Relaxed structures from a DFT study of interstitial H in amorphous In-Ta oxide (In:Ta = 5:1)

They can include metastable forms and reference structures, such as a clean host or a free molecule. Learned potentials proposed many of the starting structures, and made any amorphous part.

A periodic cell (HIn50O100Ta10, charge -1), relaxed in HSE06:
161
Lattice="12.9351 0 0 0 12.9351 0 0 0 12.9351" pbc="T T T"
H 1.753 7.449 0.143
In 9.898 8.19 0.078
In 10.16 3.421 0.161
In 3.042 4.788 0.269
Ta 11.303 0.549 0.412
O 3.204 9.212 0.351
In 6.991 5.834 0.471
O 3.498 2.938 0.869
O 9.623 12.345 0.857
O 6.135 8.884 1.202
O 11.342 4.648 1.343
O 8.558 6.957 1.275
O 0.357 10.006 1.253
In 5.325 0.153 1.374
O 6.202 2.081 1.352
O 7.038 11.976 1.35
O 12.883 6.615 1.501
O 10.509 1.905 1.644
O 3.818 11.469 1.632
O 12.175 12.286 1.573
In 1.277 8.147 1.722
O 9.911 9.299 1.847
In 1.603 11.795 1.919
O 1.883 0.91 1.959
O 2.71 5.781 2.038
In 4.372 9.534 2.218
O 5.922 5.357 2.311
In 5.061 3.387 2.417
In 7.845 8.874 2.38
In 11.59 10.34 2.507
In 8.626 12.152 2.666
O 0.813 3.979 2.87
Ta 12.275 5.297 2.902
O 2.557 8.951 3.008
O 8.608 3.873 3.228
In 9.083 5.872 3.155
In 0.837 1.976 3.327
O 5.284 0.199 3.439
O 10.954 6.657 3.471
In 10.188 2.47 3.638
O 7.929 10.478 3.667
O 3.51 3.629 3.787
Ta 2.35 5.3 3.845
O 7.689 7.333 3.804
O 12.686 9.083 3.813
In 5.549 6.714 3.869
O 5.353 8.815 3.933
O 0.903 11.666 3.86
O 11.931 1.312 3.99
O 0.652 6.299 4.022
O 11.352 4.14 4.148
O 10.562 11.389 4.094
O 8.137 0.45 4.333
O 6.158 2.627 4.45
O 3.646 6.376 4.507
In 1.605 9.76 4.659
Ta 6.267 0.74 4.836
O 3.387 10.839 4.992
In 12.185 12.446 4.989
O 1.761 1.355 5.098
In 11.868 7.747 5.093
In 7.603 3.921 5.188
In 9.092 10.323 5.327
O 9.006 5.501 5.425
O 1.783 4.399 5.603
O 6.337 5.782 5.619
O 9.365 2.636 5.712
In 3.169 2.788 5.695
In 5.186 9.976 5.669
O 9.81 8.422 5.794
In 2.568 12.524 5.77
O 4.457 1.063 5.946
In 7.943 7.293 5.928
O 5.921 11.944 5.966
In 10.62 4.468 6.134
O 1.908 8.287 6.056
O 7.169 9.314 6.408
O 0.679 11.491 6.413
O 11.754 6.238 6.504
O 11.301 0.37 6.715
In 9.174 0.724 6.657
O 12.095 9.228 6.819
O 6.914 1.087 6.888
O 8.949 11.595 6.948
O 12.127 3.485 7.063
In 0.538 5.04 7.133
O 7.103 3.85 7.338
O 3.977 6.611 7.277
O 4.05 3.535 7.371
In 5.344 5.139 7.391
O 4.248 9.298 7.5
Ta 5.277 0.2 7.562
O 3.538 12.251 7.647
In 12.654 1.613 7.695
Ta 2.748 7.895 7.651
In 10.582 8.131 7.83
O 1.793 1.438 7.911
O 8.515 6.994 7.919
Ta 0.171 10.445 8.002
O 1.355 6.58 8.158
In 7.657 10.487 8.156
O 1.674 9.563 8.445
O 9.037 1.533 8.67
O 6.054 11.724 8.729
Ta 8.116 3.205 8.774
O 9.529 4.362 8.911
O 9.076 9.18 9.037
O 4.816 1.277 9.112
In 3.028 2.827 9.065
O 6.269 6.136 9.103
O 0.352 11.984 9.116
O 1.095 3.927 9.161
O 11.464 6.947 9.242
O 11.738 9.797 9.322
In 4.59 10.124 9.309
In 2.173 12.851 9.346
Ta 7.619 7.455 9.493
O 11.956 1.671 9.623
O 6.57 9.093 9.586
O 3.051 7.673 9.752
O 3.755 4.549 9.968
In 1.993 5.645 9.955
In 10.297 0.68 10.254
O 7.131 3.359 10.267
O 3.64 11.757 10.317
In 10.415 5.584 10.352
O 8.974 12.01 10.413
In 12.4 8.178 10.639
In 10.008 10.276 10.603
O 2.115 1.641 10.734
O 8.808 6.833 10.727
In 5.387 0.107 10.794
In 0.193 2.81 10.913
In 5.159 5.724 10.858
O 0.913 6.829 11.218
O 4.293 9.309 11.187
O 1.203 9.401 11.307
O 11.455 4.157 11.472
O 7.045 0.904 11.683
O 6.476 7.136 11.691
Ta 2.67 8.189 11.657
O 11.479 12.308 11.735
O 6.027 11.25 11.795
O 3.515 6.444 12.039
O 11.137 6.847 12.017
O 11.347 9.486 11.98
O 10.013 1.591 12.07
O 1.3 4.28 12.108
In 6.365 9.198 12.052
O 8.503 9.614 12.109
In 0.019 10.896 12.254
In 6.83 2.816 12.398
In 3.618 11.147 12.401
In 7.998 12.051 12.409
O 4.197 0.373 12.55
O 5.556 4.528 12.518
In 12.677 5.573 12.665
O 1.7 12.059 12.683
O 12.821 1.635 12.761
In 2.292 1.389 12.902
O 8.301 4.208 12.899

A periodic cell (HIn50O100Ta10, charge -1), relaxed in r2SCAN:
161
Lattice="12.9351 0 0 0 12.9351 0 0 0 12.9351" pbc="T T T"
In 2.302 1.355 0.045
In 9.932 8.265 0.063
In 10.149 3.594 0.289
In 3.245 4.74 0.256
In 7.012 5.874 0.439
Ta 11.345 0.649 0.487
O 2.836 8.402 0.554
O 9.711 12.364 0.905
O 3.498 2.865 0.986
O 8.444 7.196 1.148
O 6.059 8.807 1.145
O 0.231 10.114 1.094
O 11.932 4.36 1.243
In 5.382 0.084 1.335
O 7.102 11.906 1.318
O 6.277 2.024 1.363
O 0.07 6.627 1.421
H 9.67 5.055 1.511
O 3.897 11.318 1.463
O 10.49 1.983 1.694
O 12.238 12.475 1.738
O 9.886 9.387 1.837
In 1.05 8.298 1.879
O 2.761 5.711 1.992
In 1.601 11.647 2.002
O 1.977 0.767 2.08
In 4.28 9.353 2.111
O 6.005 5.33 2.297
In 7.785 8.886 2.369
In 11.522 10.507 2.413
In 5.165 3.341 2.477
In 8.643 12.148 2.687
Ta 12.373 5.232 2.871
O 2.344 9.548 2.866
O 0.913 3.938 3.126
In 9.091 5.754 3.1
In 0.748 1.874 3.293
O 5.319 0.078 3.397
O 8.434 3.729 3.356
O 11.017 6.611 3.369
In 10.038 2.39 3.709
O 12.686 9.111 3.661
O 7.863 10.483 3.679
O 3.654 3.777 3.843
Ta 2.423 5.376 3.84
O 7.732 7.29 3.786
O 5.341 8.817 3.845
O 0.714 6.388 3.914
In 5.619 6.681 3.865
O 11.28 4.123 4.022
O 11.845 1.344 4.1
O 10.507 11.409 4.111
O 0.847 11.731 4.075
O 8.158 0.515 4.309
O 3.648 6.623 4.375
O 6.091 2.575 4.459
Ta 6.256 0.698 4.814
In 1.528 9.792 4.774
In 11.837 7.765 4.958
O 1.66 1.46 5.146
O 3.304 10.853 5.115
In 12.062 12.483 5.106
In 7.57 3.887 5.275
In 9.048 10.309 5.334
O 9.042 5.499 5.385
In 3.154 2.822 5.626
In 5.161 9.967 5.593
O 1.922 4.604 5.692
O 6.329 5.738 5.651
O 9.372 2.674 5.835
O 9.857 8.421 5.768
In 2.465 12.596 5.785
O 4.389 0.972 5.861
In 7.98 7.25 5.934
In 10.689 4.5 6.044
O 1.895 8.19 6
O 5.946 11.893 5.977
O 7.166 9.263 6.363
O 11.815 6.327 6.481
O 12.198 9.316 6.7
O 0.564 11.815 6.718
O 11.193 0.432 6.832
In 9.076 0.774 6.773
O 6.858 1.095 6.841
O 8.914 11.612 6.948
O 12.184 3.608 7.064
In 0.62 5.168 7.225
O 3.947 6.567 7.193
O 4.138 3.36 7.3
O 7.094 3.837 7.395
In 5.275 5.078 7.442
O 4.287 9.29 7.437
Ta 5.196 0.167 7.525
In 12.643 1.704 7.643
Ta 2.801 7.915 7.604
O 3.472 12.263 7.662
In 10.676 8.066 7.78
O 1.746 1.356 7.938
O 8.645 6.95 7.916
Ta 0.123 10.479 8.035
In 7.554 10.506 8.087
O 1.658 9.595 8.286
O 1.478 6.646 8.406
O 6.004 11.728 8.729
O 8.877 1.581 8.809
Ta 7.947 3.243 8.932
O 8.985 9.193 8.93
In 3.071 2.741 9.016
O 6.357 6.153 9.01
O 4.839 1.265 9.098
O 1.152 3.891 9.122
O 9.34 4.377 9.2
O 11.541 6.866 9.246
O 11.639 9.652 9.194
In 4.515 9.955 9.387
In 2.106 12.79 9.393
Ta 7.673 7.498 9.459
O 11.988 1.641 9.607
O 3.914 4.572 9.645
O 6.507 9.079 9.621
O 0.38 11.666 9.622
O 3.313 8.095 9.678
In 2.076 5.491 10.114
In 10.275 0.777 10.323
O 6.729 3.481 10.295
O 3.667 11.692 10.261
O 9.03 12.044 10.391
In 10.412 5.617 10.451
In 9.956 10.239 10.486
In 5.524 0.069 10.708
O 2.147 1.606 10.737
O 8.9 7.043 10.739
In 12.425 8.151 10.65
In 5.352 5.499 10.765
In 0.226 2.76 10.925
O 1.033 6.899 11.321
O 1.273 9.39 11.28
O 11.544 4.18 11.466
O 7.18 0.921 11.615
O 6.479 7.083 11.602
Ta 2.718 8.149 11.605
O 4.271 9.395 11.591
O 3.492 6.315 11.735
O 6.121 11.261 11.739
O 11.485 12.454 11.809
O 11.363 9.555 11.864
O 1.495 4.278 11.961
In 6.432 9.183 12.037
In 0.074 11.028 11.953
O 10.104 1.75 12.135
O 11.213 6.86 12.074
O 8.53 9.702 12.082
In 3.644 11.289 12.327
In 6.806 2.785 12.413
In 8.093 12.019 12.399
O 4.289 0.43 12.489
O 8.252 4.268 12.633
O 5.445 4.515 12.612
In 12.815 5.526 12.625
O 1.73 12.088 12.697
O 0.022 1.677 12.847

A periodic cell (HIn50O100Ta10, charge -1), relaxed in HSE06:
161
Lattice="12.9351 0 0 0 12.9351 0 0 0 12.9351" pbc="T T T"
In 10.239 3.396 0.138
In 3.11 4.806 0.277
Ta 11.289 0.519 0.365
O 2.556 8.358 0.532
O 7.778 7.612 0.627
O 3.552 2.927 0.792
In 7.244 5.613 0.83
O 9.641 12.309 0.819
In 5.333 0.182 1.302
O 6.192 2.112 1.318
O 11.509 4.571 1.305
O 0.293 9.95 1.29
O 7.041 12.031 1.272
O 0.153 6.506 1.435
O 5.879 9.243 1.465
O 12.194 12.253 1.511
O 10.535 1.866 1.608
H 9.097 5.831 1.572
O 3.688 11.402 1.555
O 9.849 9.129 1.824
O 1.883 0.926 1.893
In 1.51 11.813 1.86
O 2.904 5.647 2.104
In 1.135 8.129 2.072
In 7.725 8.865 2.422
In 5.039 3.324 2.497
O 5.994 5.228 2.477
In 11.486 10.222 2.465
In 8.599 12.167 2.6
In 4.328 9.803 2.737
O 0.884 3.937 2.949
Ta 12.377 5.254 2.883
O 2.565 8.916 3.199
In 0.848 1.929 3.316
O 8.62 3.732 3.338
O 5.316 0.123 3.368
In 9.258 5.739 3.354
O 11.129 6.625 3.522
In 10.181 2.364 3.635
O 7.965 10.506 3.638
O 7.779 7.25 3.764
O 12.723 9.047 3.808
O 11.935 1.24 3.94
O 3.487 3.501 3.855
Ta 2.439 5.232 3.897
O 0.786 6.319 3.919
In 5.609 6.671 3.937
O 1.061 11.73 3.853
O 11.358 4.087 4.064
O 5.473 8.746 4.144
O 10.633 11.303 4.082
O 8.182 0.492 4.241
O 6.187 2.601 4.39
O 3.736 6.283 4.594
Ta 6.303 0.734 4.768
In 1.602 9.793 4.792
O 3.583 10.783 4.8
In 12.245 12.387 4.95
O 1.7 1.307 5.111
In 7.65 3.852 5.243
In 11.954 7.728 5.183
In 9.106 10.3 5.316
O 9.108 5.448 5.5
In 2.718 12.503 5.514
O 1.815 4.431 5.68
O 6.435 5.765 5.666
O 4.455 1.05 5.798
O 9.456 2.608 5.758
In 3.085 2.732 5.809
O 9.856 8.38 5.757
In 5.293 9.942 5.839
In 8.001 7.271 5.952
O 5.966 11.944 5.958
In 10.778 4.387 6.097
O 1.813 8.225 6.119
O 0.761 11.292 6.266
O 7.313 9.367 6.406
O 11.908 6.15 6.513
O 11.378 0.31 6.683
In 9.243 0.751 6.677
O 6.888 1.147 6.761
O 12.029 9.229 6.865
O 9.003 11.65 6.892
O 12.243 3.416 7.087
O 7.138 3.83 7.344
In 0.629 5.021 7.29
O 4.034 6.672 7.285
O 4.132 3.528 7.365
In 5.369 5.162 7.407
Ta 5.289 0.227 7.491
O 4.167 9.386 7.513
O 3.56 12.265 7.465
In 12.761 1.5 7.682
Ta 2.766 7.906 7.686
O 1.921 1.549 7.848
In 10.468 8.183 7.868
O 8.526 7.077 7.961
Ta 0.145 10.475 7.977
In 7.712 10.656 8.18
O 1.507 6.549 8.394
O 1.591 9.558 8.456
O 8.982 1.604 8.66
O 6.174 11.966 8.721
Ta 8.05 3.255 8.85
O 0.415 12.197 8.789
O 4.719 1.245 9.078
In 3.131 2.828 9.091
O 9.427 4.413 9.114
O 6.378 6.104 9.062
O 9.076 9.296 9.081
O 1.147 3.914 9.204
In 2.315 12.851 9.186
O 11.425 7.006 9.26
O 6.517 9.264 9.277
O 11.785 9.943 9.375
Ta 7.531 7.623 9.538
In 4.517 9.822 9.525
O 11.944 1.684 9.565
O 3.279 8.029 9.72
O 3.878 4.539 9.953
In 10.277 0.739 10.192
In 2.045 5.519 10.177
O 3.67 11.653 10.216
O 6.917 3.349 10.261
O 8.953 12.09 10.265
In 10.323 5.697 10.431
In 12.37 8.216 10.636
In 10.063 10.424 10.598
In 5.465 0.014 10.666
O 2.118 1.606 10.694
O 8.798 7.102 10.797
In 0.189 2.78 10.864
In 5.285 5.727 10.855
O 6.249 7.54 11.148
O 0.924 6.907 11.3
O 1.154 9.444 11.265
O 11.47 4.178 11.425
O 7.032 0.893 11.65
Ta 2.573 8.182 11.672
O 4.141 9.381 11.676
O 6.002 11.192 11.746
O 11.443 12.255 11.671
O 3.414 6.353 11.835
O 10.025 1.577 12.036
O 1.354 4.3 12.042
O 11.288 9.463 11.98
O 11.092 6.836 12.081
O 8.475 9.87 12.055
In 12.903 10.853 12.296
In 7.991 12.031 12.333
In 6.782 2.815 12.36
In 6.404 9.184 12.4
In 3.613 11.264 12.37
O 4.215 0.384 12.476
O 5.692 4.708 12.607
In 12.663 5.546 12.622
O 1.664 12.031 12.639
O 12.805 1.616 12.697
In 2.299 1.411 12.843
O 8.368 4.116 12.792
In 9.696 8.229 12.86

A periodic cell (HIn50O100Ta10, charge -1), relaxed in r2SCAN:
161
Lattice="12.9351 0 0 0 12.9351 0 0 0 12.9351" pbc="T T T"
In 2.306 1.38 0.026
In 3.277 4.73 0.149
In 10.281 3.624 0.213
O 8.35 4.332 0.154
In 9.993 8.283 0.233
O 2.974 8.367 0.404
Ta 11.34 0.689 0.518
In 7.012 6.003 0.526
O 3.575 2.86 0.865
O 9.567 12.71 0.883
O 6.054 8.674 1.121
O 0.378 10.151 1.156
In 5.377 0.028 1.346
O 7.061 11.791 1.284
O 6.299 1.985 1.36
O 11.477 4.948 1.39
O 8.599 7.07 1.425
In 0.977 8.013 1.51
O 3.771 11.182 1.474
O 10.73 2.175 1.731
O 11.567 8.187 1.667
O 12.11 12.412 1.721
O 9.475 9.876 1.842
O 2.734 5.627 1.892
In 1.597 11.682 1.968
O 1.953 0.792 2.052
In 4.174 9.179 2.063
In 5.172 3.326 2.43
O 5.995 5.342 2.35
H 11.274 7.583 2.401
In 11.535 10.272 2.431
In 7.604 8.93 2.51
In 8.701 11.889 2.616
O 2.276 8.93 2.842
O 0.75 3.781 2.933
Ta 12.203 5.001 3.127
In 9.006 5.844 3.249
In 0.643 1.723 3.313
O 8.537 3.829 3.333
O 5.273 0.097 3.383
O 10.948 6.561 3.565
In 9.949 2.265 3.744
O 3.582 3.688 3.731
Ta 2.371 5.29 3.713
O 0.612 6.289 3.669
O 5.325 8.749 3.795
O 7.659 7.333 3.934
O 7.642 10.528 3.862
In 5.557 6.628 3.958
O 12.556 9.246 4.002
O 0.922 11.732 4.023
O 8.2 0.551 4.112
O 11.751 1.196 4.132
O 10.454 11.309 4.126
O 11.248 3.966 4.305
O 3.558 6.505 4.335
O 6.142 2.579 4.404
In 1.592 9.673 4.614
Ta 6.34 0.683 4.735
O 3.347 10.785 4.922
O 1.628 1.388 5.137
In 12.038 12.318 5.111
In 11.831 7.775 5.173
In 7.552 3.861 5.311
In 8.993 10.275 5.384
In 3.122 2.766 5.55
O 1.793 4.506 5.514
O 9.001 5.458 5.527
In 5.218 9.975 5.521
O 6.303 5.66 5.693
In 2.474 12.498 5.671
O 4.407 1 5.806
O 9.298 2.617 5.882
O 9.795 8.391 5.86
O 5.945 11.913 5.899
O 1.8 8.157 5.995
In 7.92 7.219 6.064
In 10.575 4.445 6.372
O 7.13 9.24 6.443
O 11.873 6.187 6.48
O 6.891 1.074 6.744
O 0.569 11.731 6.665
O 11.187 0.331 6.872
In 9.079 0.723 6.859
O 12.077 9.296 6.872
O 8.886 11.566 7.02
O 12.223 3.511 7.081
O 4.061 6.675 7.065
O 4.014 3.437 7.222
In 0.659 5.081 7.18
Ta 5.19 0.167 7.441
O 4.231 9.379 7.354
O 7.069 3.81 7.492
In 5.225 5.079 7.513
Ta 2.822 7.928 7.535
In 12.651 1.609 7.646
O 3.476 12.252 7.569
O 1.759 1.354 7.933
In 10.567 8.19 7.914
O 8.633 6.97 8.012
Ta 0.119 10.487 8.076
In 7.551 10.454 8.184
O 1.622 6.545 8.3
O 1.613 9.535 8.325
O 5.987 11.738 8.669
O 8.91 1.617 8.846
O 9.699 4.396 8.801
Ta 8.159 3.361 8.916
O 4.846 1.285 9.025
In 3.091 2.739 8.978
O 6.343 6.232 9.014
O 1.202 3.895 9.121
O 9.002 9.175 9.091
O 11.614 6.969 9.207
O 11.633 9.774 9.332
In 4.549 9.999 9.315
In 2.127 12.821 9.38
O 12.023 1.701 9.628
O 4.046 4.553 9.595
Ta 7.697 7.476 9.593
O 3.401 8.115 9.593
O 6.509 9.1 9.648
O 0.394 11.737 9.589
In 2.144 5.491 10.07
O 3.679 11.737 10.236
In 10.351 0.78 10.34
O 7.196 3.748 10.428
In 10.6 5.609 10.36
O 9.041 12.093 10.465
In 9.962 10.288 10.645
In 5.464 0.099 10.687
O 2.195 1.653 10.738
O 8.855 6.636 10.734
In 12.435 8.243 10.684
In 5.429 5.532 10.78
In 0.271 2.837 10.944
O 1.119 7.004 11.128
O 1.366 9.499 11.306
Ta 2.771 8.18 11.476
O 4.332 9.479 11.496
O 7.08 1.076 11.557
O 11.646 4.269 11.571
O 3.549 6.309 11.636
O 6.533 7.137 11.636
O 6.287 11.33 11.63
O 11.489 12.501 11.829
O 1.477 4.385 11.955
O 11.263 6.931 12.003
In 6.455 9.275 12.047
O 8.58 9.371 12.002
O 11.409 9.63 11.998
In 0.069 11.062 12.02
O 10.064 1.81 12.113
In 3.53 11.252 12.308
In 8.04 12.301 12.4
O 4.278 0.328 12.526
In 6.954 2.886 12.508
O 5.546 4.563 12.625
O 1.698 12.187 12.649
O 0.009 1.74 12.843
In 0.012 5.831 12.831

A periodic cell (HIn50O100Ta10, charge -1), relaxed in HSE06:
161
Lattice="12.9351 0 0 0 12.9351 0 0 0 12.9351" pbc="T T T"
In 2.285 1.385 0.01
In 3.224 4.745 0.143
In 10.281 3.606 0.208
O 8.352 4.3 0.165
In 9.983 8.269 0.238
O 2.958 8.425 0.405
Ta 11.342 0.683 0.507
In 7.035 5.966 0.51
O 3.555 2.877 0.804
O 9.571 12.701 0.87
O 6.052 8.767 1.144
In 5.375 0.072 1.345
O 6.253 2.033 1.327
O 0.417 10.107 1.257
O 7.057 11.86 1.26
O 11.502 4.922 1.388
O 8.589 7.051 1.423
In 1.019 7.959 1.544
O 3.735 11.179 1.487
O 10.72 2.158 1.722
O 11.549 8.174 1.669
O 12.094 12.35 1.656
O 9.474 9.864 1.837
O 2.772 5.604 1.921
O 1.931 0.823 2.027
In 1.62 11.717 1.979
In 4.171 9.2 2.09
O 5.986 5.345 2.333
In 5.153 3.345 2.422
H 11.271 7.572 2.402
In 7.619 8.91 2.508
In 11.534 10.228 2.471
In 8.693 11.879 2.586
O 0.764 3.779 2.941
O 2.322 8.791 2.899
Ta 12.218 4.997 3.126
In 0.687 1.744 3.342
In 9.022 5.846 3.265
O 5.284 0.138 3.375
O 8.58 3.842 3.352
O 10.962 6.543 3.568
In 9.982 2.267 3.74
O 3.574 3.623 3.732
Ta 2.383 5.244 3.728
O 0.64 6.254 3.671
O 5.31 8.725 3.818
O 7.671 10.514 3.835
O 7.668 7.321 3.927
In 5.565 6.619 3.95
O 12.553 9.2 4.028
O 0.928 11.705 3.964
O 8.203 0.525 4.093
O 11.785 1.175 4.09
O 10.475 11.289 4.123
O 11.277 3.951 4.298
O 6.192 2.583 4.404
O 3.598 6.398 4.394
In 1.587 9.652 4.594
Ta 6.357 0.693 4.732
O 3.347 10.764 4.887
O 1.703 1.346 5.116
In 12.061 12.308 5.077
In 11.797 7.765 5.214
In 7.585 3.859 5.318
In 8.995 10.278 5.365
O 1.803 4.453 5.518
In 5.195 9.962 5.535
In 3.153 2.748 5.589
O 9.021 5.453 5.551
In 2.482 12.452 5.648
O 6.325 5.67 5.691
O 4.473 1.041 5.823
O 9.323 2.591 5.867
O 9.766 8.389 5.86
O 5.918 11.908 5.874
O 1.845 8.192 6.018
In 7.916 7.214 6.057
In 10.606 4.428 6.363
O 11.917 6.137 6.443
O 7.114 9.236 6.421
O 0.594 11.582 6.521
O 6.932 1.025 6.745
O 11.234 0.317 6.842
In 9.12 0.698 6.854
O 12.008 9.277 6.885
O 8.885 11.545 7.005
O 12.245 3.479 7.068
O 4.09 6.703 7.147
In 0.678 5.046 7.172
O 4.007 3.485 7.259
Ta 5.208 0.16 7.431
O 4.21 9.405 7.378
O 7.077 3.804 7.483
In 5.256 5.094 7.503
O 3.477 12.277 7.531
Ta 2.82 7.938 7.566
In 12.652 1.595 7.689
O 1.771 1.412 7.928
In 10.505 8.251 7.939
O 8.574 7.024 8.021
Ta 0.111 10.481 8.044
In 7.53 10.428 8.148
O 1.619 6.531 8.284
O 1.57 9.505 8.37
O 5.982 11.711 8.645
O 9.731 4.41 8.747
O 8.982 1.606 8.816
Ta 8.216 3.344 8.874
O 4.835 1.256 9.02
In 3.081 2.775 9.004
O 1.183 3.915 9.148
O 6.333 6.211 9.061
O 8.983 9.209 9.117
O 11.551 7.02 9.203
In 4.554 10.004 9.334
O 0.365 11.909 9.306
In 2.161 12.852 9.334
O 11.64 9.832 9.359
O 12.009 1.752 9.642
Ta 7.674 7.475 9.625
O 3.386 8.137 9.627
O 6.489 9.087 9.638
O 3.986 4.567 9.678
In 2.097 5.524 10.08
O 3.661 11.744 10.234
In 10.393 0.771 10.347
In 10.587 5.617 10.337
O 7.324 3.682 10.408
O 9.077 12.118 10.509
In 5.44 0.085 10.692
O 2.183 1.663 10.738
O 8.831 6.596 10.728
In 12.404 8.275 10.667
In 9.948 10.302 10.67
In 5.328 5.646 10.803
In 0.255 2.866 10.955
O 1.094 7.067 11.108
O 1.339 9.566 11.338
Ta 2.728 8.235 11.491
O 4.32 9.512 11.508
O 7.021 1.091 11.567
O 11.596 4.276 11.558
O 6.338 11.337 11.588
O 3.487 6.353 11.679
O 6.523 7.169 11.665
O 11.54 12.489 11.824
O 1.418 4.442 11.961
O 11.255 6.942 11.984
O 8.58 9.307 11.975
O 11.38 9.619 12.021
O 10.081 1.78 12.118
In 6.457 9.307 12.07
In 0.016 11.005 12.251
In 3.485 11.256 12.317
In 8.033 12.373 12.391
O 4.261 0.299 12.536
In 6.925 2.915 12.47
O 5.555 4.594 12.576
O 1.669 12.18 12.679
O 12.931 1.754 12.834
In 12.909 5.873 12.838

A periodic cell (In50O100Ta10), relaxed in r2SCAN:
160
Lattice="12.9351 0 0 0 12.9351 0 0 0 12.9351" pbc="T T T"
In 2.254 1.322 0.008
O 8.359 4.235 0.028
In 10.232 3.446 0.051
In 3.24 4.701 0.199
Ta 11.255 0.567 0.372
In 7.109 5.92 0.475
O 2.887 8.373 0.619
In 10.717 7.844 0.682
O 3.513 2.852 0.918
O 9.591 12.482 0.896
O 11.483 4.668 1.237
In 5.337 0.164 1.342
O 6.315 2.062 1.323
O 12.644 6.91 1.321
O 8.766 6.957 1.33
O 6.172 8.734 1.255
O 0.367 9.978 1.295
O 7.035 11.981 1.414
O 3.933 11.297 1.5
O 12.178 12.311 1.462
O 10.605 1.999 1.592
O 2.331 5.736 1.74
O 1.933 0.735 2.025
O 10.116 9.331 1.979
In 1.762 11.568 2.034
In 1.2 8.129 2.073
In 4.372 9.369 2.223
O 6.004 5.405 2.289
In 8.024 8.882 2.281
In 5.233 3.39 2.424
In 11.724 10.524 2.669
In 8.64 12.158 2.735
O 0.726 3.906 2.924
Ta 12.225 5.27 2.89
O 2.43 9.508 2.998
In 0.72 1.838 3.236
O 8.512 3.857 3.269
In 9.027 5.861 3.257
O 5.178 0.292 3.394
O 10.921 6.706 3.376
In 10.091 2.488 3.637
O 3.565 3.748 3.648
Ta 2.336 5.306 3.647
O 7.872 10.447 3.635
O 0.664 6.402 3.741
O 7.689 7.408 3.828
O 12.743 9.024 3.84
O 0.528 11.634 3.79
In 5.602 6.769 3.879
O 11.801 1.333 4.017
O 3.567 6.593 4.009
O 5.262 8.858 4.034
O 11.245 4.231 4.118
O 10.422 11.46 4.155
O 8.088 0.544 4.333
O 6.09 2.703 4.433
Ta 6.187 0.79 4.806
In 1.499 9.949 4.866
O 1.681 1.462 5.059
In 11.718 7.815 5.087
O 3.28 11.035 5.123
In 12.033 12.497 5.108
In 7.555 3.951 5.271
In 8.878 10.336 5.412
In 3.158 2.873 5.523
O 1.853 4.632 5.485
O 8.991 5.55 5.476
O 6.287 5.793 5.641
In 5.134 10.068 5.721
O 9.346 2.716 5.781
O 9.764 8.453 5.829
O 4.416 1.114 5.946
O 5.937 12.009 5.934
In 7.876 7.349 5.996
In 2.512 12.731 5.991
O 1.865 8.299 6.062
In 10.602 4.515 6.267
O 11.835 6.272 6.454
O 7.165 9.383 6.532
O 0.635 11.55 6.454
In 9.092 0.779 6.659
O 11.232 0.446 6.816
O 6.894 1.19 6.824
O 12.015 9.336 6.829
O 12.269 3.567 6.958
O 8.941 11.653 7.009
In 0.649 5.167 7.119
O 3.959 6.684 7.068
O 3.983 3.556 7.226
O 7.043 3.9 7.409
In 5.241 5.169 7.468
O 4.224 9.379 7.513
Ta 5.327 0.221 7.574
Ta 2.782 7.958 7.632
In 12.687 1.695 7.651
O 3.615 12.281 7.73
O 1.814 1.31 7.814
In 10.558 8.204 7.898
O 8.582 7.029 7.951
Ta 0.084 10.491 8.08
O 1.525 6.581 8.36
O 1.574 9.567 8.437
In 7.848 10.701 8.521
O 8.943 1.573 8.703
O 9.678 4.38 8.668
Ta 8.161 3.302 8.776
O 6.117 11.85 8.79
In 3.104 2.762 8.957
O 6.257 6.302 9.029
O 4.875 1.387 9.095
O 1.192 3.86 9.099
O 11.578 6.944 9.184
O 0.313 12.015 9.205
O 9.095 9.122 9.262
O 11.712 9.787 9.425
In 2.183 12.792 9.379
Ta 7.689 7.495 9.545
In 4.584 9.914 9.464
O 11.927 1.678 9.557
O 3.981 4.579 9.667
O 3.32 8.057 9.724
O 6.583 9.178 9.779
In 10.291 0.595 10.147
In 2.103 5.488 10.088
O 8.965 11.888 10.167
O 7.266 3.614 10.325
In 10.516 5.542 10.253
O 3.688 11.673 10.276
In 5.448 0.13 10.727
O 2.168 1.597 10.682
O 8.789 6.591 10.676
In 12.461 8.159 10.654
In 0.244 2.721 10.846
In 5.339 5.641 10.81
In 10.045 10.255 10.912
O 1.066 6.891 11.316
O 11.562 4.109 11.393
O 1.296 9.421 11.368
O 7.143 0.941 11.588
O 4.294 9.359 11.638
O 6.538 7.156 11.713
Ta 2.713 8.159 11.673
O 11.36 12.191 11.701
O 3.501 6.295 11.763
O 5.986 11.328 11.832
O 11.25 6.723 11.93
O 10.042 1.595 11.959
O 1.446 4.251 11.952
In 6.461 9.258 12.134
O 11.455 9.349 12.142
O 8.454 9.951 12.312
In 0.022 10.892 12.347
In 3.673 11.268 12.349
In 6.923 2.83 12.392
O 4.223 0.446 12.508
In 7.967 12.078 12.461
O 5.567 4.527 12.558
In 12.84 5.511 12.64
O 12.887 1.589 12.701
O 1.741 12.026 12.717
